Simulation summary

## Ca2Co4Si2GeSb in Amm2
PBEsol results
mean atomic volume: 15.8 Å³/atom

## trigonal Al2Pt2YMg in P-3m1, No. 164
LDA results
mean atomic volume: 17.4 Å³/atom

## monoclinic SbScSeSTe in Cm, No. 8
r2SCAN+D3(BJ)-ATM results
mean atomic volume: 27.2 Å³/atom

## monoclinic Mg6Te5S in Pm, No. 6
vdW-DF-cx results
mean atomic volume: 32.3 Å³/atom